reaction Ru(CH3CH)Cp(CO)2* → RuCp(CO)2* + CH3CH* on Ru(0001) by rev-vdW-DF2 (remark: the barrier may be too low, as DFT didn't follow the whole path) -> Ru–C distance in the transition state, breaking bond 2.50 angstrom, TS imaginary mode frequency with a frozen slab (absolute value) 102 cm^-1, net adsorbate charge at the transition state from Bader analysis -1.19 e, ZPE correction to the forward barrier -0.04 eV
GeSi3 (No. 115), silicon-site lead, an ordered alloy, on the 2g site with 2 Si + 2 Ge neighbours at a mean 2.38 Å, in the growth that favours it most, with chemical potentials relative to the elements of 0 eV for Pb and 0 eV for Si by r2SCAN with HSE06 band edges (remark: not checked against measurements) -> E_form at the VBM (q = 0) 1.18 eV, defect formation energy at mid-gap 1.18 eV
a-Si3N4 with 4.3 NH2/nm² and 4.3 NH/nm², reaction Ru(tmm)(CO)3 → Ru(tmm)(CO)2* + CO (Ru(tmm)(CO)3 = tricarbonyl(trimethylenemethane)ruthenium) at a full inhibitor layer of 2,2,6,6-tetramethyl-3,5-heptanedione (enol) (bound by Hthd + NH2* → C11H19O2* + NH3; 1.7 per nm²), 1.16 nm² cell by r2SCAN+rVV10 (remark: not checked against measurements; from a constrained structure, not a true saddle; its edge-sharing tetrahedra may be unusually reactive; one patch of a glass that a learned potential made; the slab has a lower form) -> ETS − E(separated reactants) 4.60 eV, activation energy from the adsorbed state 5.12 eV, change in transition-state energy on inhibition, inhibited minus uninhibited, most favourable site on each surface 3.68 eV
amorphous oxide with a metal composition of In:Ga:Zn = 1:1:2, Ga atom (bonded to 4 O; to 5 O without the defect; 3.62 Å from the defect) at interstitial H (charge +1; as a hydroxyl; nearest metals Ga at 2.3 Å, Zn at 2.4 Å, Ga at 2.7 Å, Zn at 2.9 Å and Ga at 3.6 Å) by LAK on r2SCAN geometries (remark: such values missed their lab check; a learned potential made the glass) -> ⁷¹Ga quadrupole coupling C_Q (eQV_zz/h) -13.3 MHz
the gas-phase reaction AlH3(py) → AlH3 + pyridine, py: pyridine by ωB97M-V//PBE0-D3(BJ) (remark: this method missed its lab check) -> bond dissociation enthalpy at 298 K 124.2 kJ mol⁻¹, Gibbs free energy of reaction at 298 K and 1 bar 87 kJ mol⁻¹, Gibbs free energy of reaction at 500 K and 1 bar 61 kJ mol⁻¹, Gibbs free energy of reaction at 700 K and 1 bar 35 kJ mol⁻¹
the second intermediate in the aqueous cleavage of the Si-O bond of Si(OH)3-OZr(OH)3 (a cluster model of a silicate of Zr) by water (helped by H3PO4), 3 further explicit waters, etchant at 1 mol/L, associative path; at this point: adduct by B3LYP-D4/C-PCM -> interatomic distance r(Si-O) for the bond to the departing group 1.720 angstrom
OH-terminated amorphous SiO2 (4.1 OH nm⁻²), band of the Si-O stretch of OH bonded to Si (mixed with the motion of the slab's own bonds; the higher in wavenumber of 2 such; one mode per cell) at the reacting site before the step O-H* + SiCl4 → O-SiCl3* + HCl, 1.5 nm² cell by rev-vdW-DF2 (remark: such values missed their lab check in r2SCAN+rVV10; one small patch, and a learned potential made the glass) -> ω_harm 933 cm^-1
a bilayer of WSSe (S-W-Se from the bottom) on WSe2 sliding from AbA BaB to AbA CbC stacking, sites lettered from the bottom, anions in capitals, strained to a common lattice by rev-vdW-DF2 (remark: not checked against measurements; sensitive to the choice of valence shells) -> interlayer E_bind for AbA BaB stacking 22.73 meV/Å^2, E_barrier for sliding from AbA BaB 25.21 meV per unit cell, energy barrier per unit area for sliding out of AbA BaB stacking 2.731 meV/Å^2, energy barrier to leaving the AbA CbC stacking order by sliding 5.38 meV per unit cell, maximum interlayer shear stress τ_max (from AbA BaB stacking) 589 MPa
a shorted capacitor of polar (Pca21) HfO2 (001) between B-ended TiB2(0001) electrodes, 8 cation planes thick, AlB2-type TiB2 strained to fit the film, abrupt single-domain model, polarization counted from cubic fluorite by LDA on r2SCAN+rVV10 geometries (remark: the same calculation in HSE06 missed its lab check) -> electron barrier height for polarization directed away from the interface 2.10 eV, electron barrier height for polarization directed toward the interface 2.55 eV, hole SBH at the interface on the tail side of the polarization vector 2.30 eV, hole barrier height for polarization directed toward the interface 1.85 eV
gaseous NiO⁺, quartet, cation of: nickel monoxide by ωB97X-D3(BJ) -> Ni–O separation 1.639 angstrom
180-degree domain wall lying in (010) in ferroelectric Pca21 HfO2, with the tetragonal pattern kept and the polar layers in register, strained across the polar axis by +3% along a and 0% along b by r2SCAN+rVV10 (remark: not checked against measurements; the step's two ends differ) -> barrier to translate the whole wall by one step with each O remaining in its original cation tetrahedron 103.6 mJ/m², threshold field Eth for barrierless rigid DW displacement at 0 K, O ions remaining in their cation tetrahedra 5.4 MV/cm
low-density a-InGaZnO4 (ρ = 5.24 g/cm³), O atom (bonded to 2 In and 1 Zn; 3.25 Å from the defect) at interstitial H (charge -1; as H on metal; nearest metals In at 1.8 Å, In at 1.9 Å, Zn at 2.6 Å, Ga at 2.8 Å and In at 3.4 Å) by DFT (r2SCAN) (remark: such values missed their lab check; a learned potential made the glass; usually not the lowest form at this charge; includes a lasting rearrangement of the glass) -> oxygen-17 quadrupolar coupling C_Q 4.46 MHz, quadrupolar asymmetry parameter ηQ 0.49
HF on clean monoclinic ZrO2(001), coverage 0.93 per nm², reacted: split into F (on Zr) and H (on O), 1 F-H bond opened by rev-vdW-DF2//r2SCAN+rVV10 (remark: not checked against measurements; the surface is metastable, as it has a lower form) -> reactive adsorption energy relative to the gas-phase molecule (negative = exothermic) -2.71 eV
AlN(10-10) with NH2 and H coadsorbed one per site on all first-layer Al and N atoms respectively, band of the skeletal bend at CH2 bonded to C and N (mixed with the antisymmetric Hf-N stretch of N bonded to two C and Hf; skeletal bend at N bonded to two C and Hf; one mode per cell) at the reacting site after the step N-H* + Hf(NEtMe)4 → N-Hf(NEtMe)3* + HNEtMe, 0.9 nm² cell by DFT-PBEsol (remark: the product may have lower forms) -> ω_harm 401 cm^-1
amorphous MoO3 with 4.1 OH per nm² (a model of molybdenum's native oxide), reaction O-H* + Hf(NMe2)4 → O-Hf(NMe2)3* + HNMe2 (Hf(NMe2)4 = tetrakis(dimethylamido)hafnium) at a full inhibitor layer of ethanol (bound by EtOH + OH* → C2H5O* + H2O; 3.4 per nm²), less one molecule per cell,, 1.46 nm² cell by optB88-vdW//r2SCAN+rVV10 (remark: not checked against measurements; a structure isn't fully relaxed; from a constrained structure, not a true saddle; may be too low, as electrons probably enter the slab's coarsely sampled conduction band; one patch of a glass that a learned potential made; the true top may be higher) -> ETS − E(separated reactants) -2.22 eV, activation energy from the adsorbed state 0.10 eV
the reaction AlFI* → AlF* + I* on Al/Ir-terminated IrAl(110) by r2SCAN+rVV10//rev-vdW-DF2 (remark: this method puts whole depositions too far uphill) -> reaction energy relative to isolated adsorbed species, without coadsorbate interactions -0.58 eV
lone lithium adatom on suspended monolayer 1H-WSe2 with one W vacancy and its entire first Se coordination shell of six atoms also vacant, at the transition state for passing through by r2SCAN+rVV10 -> atom-to-midplane distance of the sheet 0.00 angstrom, Bader charge of Li 0.89 e, Hirshfeld moment on Li 0.01 μB, total spin moment of the cell 1 μB, minimum Li–W distance 3.18 angstrom, sheet deformation energy 0.10 eV
wurtzite AlN in which Ca replaces 8.33% of the cations and O replaces 8.33% of the anions, stress-free, one quasi-random Al44Ca4N44O4 cell, single domain by hybrid DFT (HSE06) (remark: not checked against measurements) -> elastic constant C11 356 GPa, elastic constant C12 141 GPa, elastic constant C13 111 GPa, elastic constant C33 316 GPa, elastic constant C44 108 GPa
tetragonal (P42/nmc) phase of ZrO2 with cation-site Nb on 3.12% of cation sites and anion-site N on 1.56% of anion sites, stress-free, one quasi-random Zr31NbO63N cell by HSE06 on r2SCAN+rVV10 geometries (remark: the same calculation in r2SCAN+rVV10 missed its lab check) -> energy above the polar orthorhombic phase (Pca2_1) 28.9 meV per formula unit
pristine TiN(100) against an amorphous SiO2 surface carrying 4.1 OH groups per nm², initial uptake of (benzene)(1,3-cyclohexadiene)ruthenium after the inhibitor bis(dimethylamino)dimethylsilane (100 Pa; a full layer wherever it stays), precursor at 10 Pa by transition-state theory on rev-vdW-DF2//r2SCAN+rVV10 (no better than guessing on published processes) (remark: this method missed its lab check on sticking probabilities; first steps on ideal surfaces, not a film's selectivity; one patch of a glass that a learned potential made; the limits are for a further step that takes 1 s or no time; the slab has a lower form; this approach missed its lab check on selectivity; uptake on SiO2 is rough; uptake on TiN(100) is rough) -> lower bound on log10 of the TiN(100):SiO2 uptake-rate ratio at 150 °C 24.8, lower bound on log10 of the TiN(100):SiO2 uptake-rate ratio at 250 °C 21.1, upper bound of the log10 uptake-rate ratio of TiN(100) to SiO2 at 150 °C 30.5, upper bound of the log10 uptake-rate ratio of TiN(100) to SiO2 at 250 °C 28.3
gaseous As(OEt)⁻, doublet, anion of: ethoxoarsenic by ωB97X-D3(BJ) -> As–O separation 1.864 angstrom
Si2Ti (No. 63), glide by [10-1] on the (010) slip plane, between atomic planes 1.58 Å apart, axes a < c < b by RPBE on r2SCAN geometries (remark: not checked against measurements) -> γus (normal and lateral relaxation) 1527 mJ/m²
P21/c-phase ZrO2 with 6.25% of cation sites Y, 6.25% of cation sites Sc and 3.12% of O sites vacant to compensate charge, stress-free, one quasi-random Zr28Y2Sc2O62 cell by HSE06 on r2SCAN+rVV10 geometries (remark: not checked against measurements) -> computed bandgap (counting any defect levels) 5.23 eV
Cu(111) (bare) versus SiOCH, represented by methylated amorphous SiO2 with 2.8 Si–CH3 and 1.4 OH per nm², initial uptake of pentakis(dimethylamido)tantalum after the inhibitor bis(dimethylamino)dimethylsilane (100 Pa; a layer with a one-molecule gap in each cell wherever it stays, which leaves SiOCH with none), precursor at 10 Pa by transition-state theory on optB88-vdW//r2SCAN+rVV10 (no better than guessing on published processes) (remark: r2SCAN+rVV10 missed its lab check on sticking probabilities; first steps on ideal surfaces, not a film's selectivity; one patch of a glass that a learned potential made; the slab may have a lower form; this approach missed its lab check on selectivity; uptake on Cu(111) may be too high) -> log10[uptake rate on Cu(111) / uptake rate on SiOCH] at 150 °C 0.0, log10[uptake rate on Cu(111) / uptake rate on SiOCH] at 250 °C -0.1, log10[uptake rate on Cu(111) / uptake rate on SiOCH] at 350 °C -0.5
the reaction AlHCl2* → AlCl2* + H* on Ni(111) by harmonic transition-state theory on r2SCAN+rVV10//rev-vdW-DF2 (remark: the same calculation in rev-vdW-DF2 missed its lab check on barriers; the saddle is mainly another motion than the bond's breaking) -> base-10 logarithm of the forward reaction rate constant in s⁻¹ at 200 °C 11.3, base-10 logarithm of the forward reaction rate constant in s⁻¹ at 300 °C 11.6, base-10 logarithm of the forward reaction rate constant in s⁻¹ at 400 °C 11.8, log10 of the reverse reaction rate per site in s⁻¹ at unit coverages and 300 °C 5.6, reactive sticking coefficient at 300 °C (log10) 0.0
gaseous Hf(MeCp)2⁺, doublet, cation of: bis(methylcyclopentadienyl)hafnium by ωB97X-D3(BJ) -> ZPVE 6.133 eV
Mo(110) with one threefold-site O atom per two top-layer Mo atoms (2×1 periodicity), surface O atom (bonded to 3 Mo, and to Ta of the adsorbate; 0.1 Å above the adsorbate-free surface's top heavy atom; one of 2 alike) beside reacted TaCl5 (split into Cl4Ta (on Mo and O) and Cl (on Mo)), coverage 0.89 per nm² by RPBE ΔSCF on r2SCAN+rVV10 geometries (remark: its lab check passed, but had no case like this; other products may be lower) -> O 1s XPS peak position on a Fermi-referenced binding-energy scale calibrated with one measured line 531.17 eV
pair of neutral K and Bi atoms in vacuum, lowest electronic state found, head-on collision, by centre-of-mass energy by scalar-relativistic MP2 (remark: not checked against measurements) -> classical turning point at 300 eV 0.901 angstrom, classical turning point at 1000 eV 0.645 angstrom, classical turning point at 3000 eV 0.4508 angstrom
Ruddlesden-Popper Ba2HfO4, stress-free, space group I4/mmm, the ideal Ruddlesden-Popper cell's axes a ≤ b by DFT-PBEsol (remark: not checked against measurements) -> avg. ∠M–X–M (X = anion linking MX₆ octahedra) 180.0 °
a-Ga2O3, Ga atom (neighbours O at 1.82, 1.83 and 1.93 Å; nearest metal Ga at 2.90 Å; 2.63 Å from the defect) with the most spin in its sphere at interstitial H (charge 0; as a hydroxyl; nearest metals Ga at 2.4 Å, Ga at 2.6 Å, Ga at 2.6 Å, Ga at 3.2 Å and Ga at 3.2 Å) by LAK on r2SCAN geometries (remark: not checked against measurements; a learned potential made the glass; the isotropic part lacks core polarization; this form is never the stable one in HSE06) -> isotropic ⁶⁹Ga hyperfine interaction A_iso 2463 MHz, principal ⁶⁹Ga hyperfine coupling constant of smallest magnitude 2386 MHz, principal ⁶⁹Ga HFCC (middle in magnitude) 2388 MHz, ⁶⁹Ga hyperfine coupling Azz (largest-magnitude principal value) 2614 MHz
amorphous hydrogenated silicon carbonitride (a-SiCN:H) containing 39 at.% hydrogen (Si36N22C28H54 model), reaction Si-N + H2 → Si-H + H-N of one molecule with one Si-N bond, at one 1.73 Å bond picked as typical, with the attacked Si bonded to 2 N and 2 C, and the leaving N to 1 H and 2 Si at angles of 121° and 123° to the bond by PBE0-D3(BJ) on r2SCAN+rVV10 geometries (remark: the same calculation in r2SCAN+rVV10 missed its lab check on reaction energies; the glass is a bond-switching model) -> ΔE_rxn (vs. free molecule + empty glass, negative = favourable) 1.05 eV
gas-phase dissociation Cu(NMe2)2⁺ → Cu(NMe2) + NMe2⁺ by ωB97M-V//ωB97X-D3(BJ) (remark: not checked against measurements; the double hybrid and the other functionals disagree; a ground state's spin is unsure; spin-contaminated; the ion is taken intact, though it has a lower isomer) -> dissociation energy D_0 4.88 eV